Calculated properties

## HfZrS2Se2 [Pm], free-standing 2D crystal, 2 monolayers
rVV10 results
remark: doubtful
average electron effective mass: 0.47 m_e

## PbBi2Po4 [R-3m], free-standing 2D crystal, 2 monolayers
r2SCAN+rVV10 results
average electron effective mass: 0.06 m_e

## ScInGaAlO6 [R3]
r²SCAN results
average electron effective mass: 0.36 m_e

## spinel Sn3N4
LDA results
average electron effective mass: 0.10 m_e

## In3AlAs4 [Fmm2]
r2SCAN+rVV10 results
average electron effective mass: 0.05 m_e

## Cd8SeSTe6 [Pm]
PBEsol results
remark: doubtful: the gap is so narrow that the bands may be inverted
average electron effective mass: 0.05 m_e

## SrAl2Ge2O8 [P-3]
PBEsol results
average electron effective mass: 0.44 m_e

## Ca2PbI6 [P-31m]
r²SCAN results
average electron effective mass: 0.98 m_e

## Ga2AlB2P5 [Cm]
r²SCAN results
average electron effective mass: 0.34 m_e

## ScInLa2Se6 [Pm]
r²SCAN results
remark: doubtful
average electron effective mass: 0.37 m_e

## Ge2SnSiO8 [Imm2]
PBEsol results
average electron effective mass: 0.25 m_e

## LiRhS2 [P-3m1]
r²SCAN results
average electron effective mass: 0.60 m_e